First-principles data

At the HSE06 level, a Si dangling bond (backed by three Si, a centre of the Pb family) near the interface of Si(110)/SiO2 interface (0.8 Å into the Si from interface 2) (remark: one site in one model; this method missed its lab check) shows a Fermi contact coupling of 29Si at the atom carrying the most spin, charge state 0 of -291.7 MHz.